tetragonal AlInAs$_{2}$(001) [zincblende (100)] covered by cubic InP(100), fit 4; r2SCAN+rVV10 with dielectric-dependent hybrid r2SCAN band edges (remark: not checked against measurements); valence band offset E$_{v}$(film) − E$_{v}$(substrate): -0.20 eV; conduction band offset E$_{c}$(film) − E$_{c}$(substrate): -0.26 eV
substitutional Sn on the Ge site at the GaAs/Ge(110) interface, at a coverage of 1.46 × 10¹⁴ atoms cm⁻²; r2SCAN; E(Ge site, interior of Ge) − E(main interface site): 0.10 eV; E(Ge site, 4th atomic layer of Ge) − E(main interface site): 0.09 eV; energy for Ge-site substitution in the second atomic layer of Ge with respect to the main interfacial site: 0.09 eV; E(Ge site, 1st atomic layer of Ge) − E(main interface site): 0.00 eV
R-3 NiTiO3(0001) on R-3 ZnPdF6(0001); r2SCAN+rVV10; interface separation energy: 2.00 J/m^2; d$_{min}$ (film–substrate): 2.00 Å; interfacial dipole shift: -3.73 eV
I4/mmm CaO2(001) on Pbcm TlF(100); r2SCAN+rVV10; interface separation energy: 0.30 J/m^2; d$_{min}$ (film–substrate): 2.91 Å; interfacial dipole shift: -0.16 eV
I41/amd YSi2(001) on Pm-3m SrTiO3(100); r2SCAN+rVV10 with HSE06 band edges (remark: this method failed a lab check: a barrier's change between two metals on one substrate); Schottky barrier Φ$_{n}$: 0.42 eV; Schottky barrier Φ$_{p}$: 2.91 eV
Imm2 Cu2SnTe3(010) on Pnma Ca2Ge(011); r2SCAN+rVV10 with HSE06 band edges (remark: this method failed a lab check: a barrier's change between two metals on one substrate); Schottky barrier Φ$_{n}$: 0.69 eV; Schottky barrier Φ$_{p}$: 0.00 eV
cubic CuCl(110) covered by cubic ZnS(110); r2SCAN+rVV10 (remark: not checked against measurements); valence band offset E$_{v}$(film) − E$_{v}$(substrate): -1.52 eV; conduction band offset E$_{c}$(film) − E$_{c}$(substrate): 0.30 eV
cubic Mg$_{2}$Ge(110) covered by orthorhombic RbO(011); r2SCAN+rVV10; interface separation energy: 0.31 J/m^2; d$_{min}$ (film–substrate): 3.53 Å; interfacial dipole shift: -1.78 eV
Ni3Ge on SiGe(001); r2SCAN with HSE06 band edges; Schottky barrier Φ$_{n}$: 0.68 eV; Schottky barrier Φ$_{p}$: 0.35 eV
Pd(111) on BaO-ended BaTiO3(001) (cubic perovskite structure); r2SCAN+rVV10 with HSE06 band edges; Schottky barrier Φ$_{n}$: 2.27 eV
monoclinic ScTaO$_{4}$(010) covered by cubic Y$_{2}$Ti$_{2}$O$_{7}$(100); r2SCAN+rVV10; interface separation energy: 1.49 J/m^2; d$_{min}$ (film–substrate): 2.01 Å; interfacial dipole shift: 0.29 eV
MoP/H-terminated diamond(001) metal-semiconductor junction; r2SCAN with HSE06 band edges (remark: this method failed its lab check); Schottky barrier Φ$_{n}$: 4.88 eV; Schottky barrier Φ$_{p}$: 0.42 eV
Au$_{5}$Sn/AlN(000$\bar{1}$) metal-semiconductor junction; r2SCAN with HSE06 band edges (remark: this method failed its lab check); Schottky barrier Φ$_{n}$: 3.20 eV; Schottky barrier Φ$_{p}$: 2.41 eV
a-Er$_{0.5}$Ga$_{0.5}$O$_{0.91}$N$_{0.39}$/4H-SiC insulator-semiconductor interface; r2SCAN with hybrid band edges (remark: a learned potential made the glass; this method failed a lab check: barrier for electrons; 4f levels left out); conduction band offset E$_{c}$(insulator) − E$_{c}$(semiconductor): -0.546 eV
cubic CdTe(110) covered by trigonal TiSe$_{2}$(0001); r2SCAN+rVV10; d$_{min}$ (film–substrate): 3.42 Å; interfacial dipole shift: 0.26 eV
Pm-3n W(100) on Pbcn CaNb2O6(010); r2SCAN+rVV10 with HSE06 band edges (remark: this method failed a lab check: a barrier's change between two metals on one substrate); Schottky barrier Φ$_{n}$: 0.78 eV; Schottky barrier Φ$_{p}$: 4.50 eV
interface of GaSb with InAs, (110) orientation, at the in-plane lattice constant of GaSb; HSE06 with spin–orbit coupling; conduction band offset E$_{c}$(second layer) − E$_{c}$(first layer): -0.931 eV; valence band offset E$_{v}$(first layer) − E$_{v}$(second layer): 0.591 eV; calculated E$_{g}$(first layer): 0.593 eV; calculated E$_{g}$(second layer): 0.253 eV; vs experiment: the interface of GaSb with InAs: valence band offset 0.51 eV (GaSb's edge is the higher, 300 K, from measured broken-gap overlap plus InAs gap); the interface of InAs with GaSb: conduction band offset 0.88 eV (GaSb's edge is the higher, 300 K)
interface between Mo(110) and ZnTiO$_{3}$(0001); r2SCAN+rVV10 with HSE06 band edges; Schottky barrier Φ$_{n}$: 1.11 eV
F-43m CdS(110) on Fd-3m ZnRh2O4(110); r2SCAN+rVV10 with HSE06 band edges; valence band offset E$_{v}$(film) − E$_{v}$(substrate): -0.51 eV; conduction band offset E$_{c}$(film) − E$_{c}$(substrate): -1.33 eV
tetragonal MgAs$_{4}$(100) covered by tetragonal CuInS$_{2}$(110); r2SCAN+rVV10 with HSE06 band edges; valence band offset E$_{v}$(film) − E$_{v}$(substrate): -0.45 eV; conduction band offset E$_{c}$(film) − E$_{c}$(substrate): -0.66 eV
monoclinic Ta$_{2}$O$_{5}$(100) covered by orthorhombic AlInN$_{2}$(010) [wurtzite (10-10)]; r2SCAN+rVV10 with HSE06 band edges; valence band offset E$_{v}$(film) − E$_{v}$(substrate): 1.54 eV; conduction band offset E$_{c}$(film) − E$_{c}$(substrate): -0.63 eV
fluorite-type UN$_{2}$(110) covered by cubic MnSe(100); r2SCAN+rVV10; interface separation energy: 1.55 J/m^2; d$_{min}$ (film–substrate): 2.04 Å; interfacial dipole shift: 1.16 eV
amorphous DyGaO3 on GaN; r2SCAN with hybrid band edges (remark: a learned potential made the glass; this method failed a lab check: barrier for electrons; 4f levels left out); conduction band offset E$_{c}$(insulator) − E$_{c}$(semiconductor): 0.971 eV
P-3m1 CaCd2As2(0001) on P-3m1 HfS2(0001); r2SCAN+rVV10; interface separation energy: 0.59 J/m^2; d$_{min}$ (film–substrate): 2.80 Å; interfacial dipole shift: -1.61 eV
trigonal SnS$_{2}$(0001) covered by L12 ScRh$_{3}$(111); r2SCAN+rVV10 (remark: this method failed a lab check: work of separation); interface separation energy: 2.14 J/m^2
hexagonal Ru$_{2}$B$_{3}$(10$\bar{1}$0) covered by orthorhombic Cu$_{2}$GeTe$_{3}$(010); r2SCAN+rVV10; interface separation energy: 1.55 J/m^2; d$_{min}$ (film–substrate): 2.07 Å; CPD: -0.45 eV
TiSi(111)/Si(001) interface with N substituted for Si, at a coverage of 1.12 × 10¹⁴ atoms cm⁻²; HSE06 (remark: another sort of site lies lower; an idealized interface; the same calculation in r2SCAN failed its lab check); E(Si site, 3rd atomic layer of Si) − E(main interface site): 1.41 eV; E(Si site, 1st atomic layer of Si) − E(main interface site): 0.00 eV; energy of the interstitial configuration at the interface, measured from the primary interface site: 0.00 eV; energy change on moving the impurity from the main interface site to the Si site in the first atomic layer of TiSi: 0.18 eV; energy difference ΔE (Si site in the bulk-like region of TiSi minus main interfacial site): 1.61 eV
tetragonal CdGeAs$_{2}$(110) covered by tetragonal AgInSe$_{2}$(110); r2SCAN+rVV10 (remark: not checked against measurements); valence band offset E$_{v}$(film) − E$_{v}$(substrate): -0.33 eV; conduction band offset E$_{c}$(film) − E$_{c}$(substrate): -0.11 eV
interface between Pd(111) and baddeleyite-type ZrO$_{2}$(111); r2SCAN+rVV10 with HSE06 band edges; Schottky barrier Φ$_{n}$: 2.07 eV
cubic RbMnF$_{3}$(100) covered by orthorhombic Sr$_{2}$In$_{2}$O$_{5}$(100); r2SCAN+rVV10 with HSE06 band edges; valence band offset E$_{v}$(film) − E$_{v}$(substrate): 1.89 eV; conduction band offset E$_{c}$(film) − E$_{c}$(substrate): -1.30 eV
Cmcm V2B3(010) on P21/c Ag2SiS3(001); r2SCAN+rVV10 (remark: this method failed a lab check: work of separation); interface separation energy: 2.20 J/m^2
a-Sc$_{0.6}$Mg$_{0.4}$O$_{1.3}$/4H-SiC insulator-semiconductor interface; r2SCAN with hybrid band edges (remark: a learned potential made the glass); valence band offset E$_{v}$(semiconductor) − E$_{v}$(insulator): 2.221 eV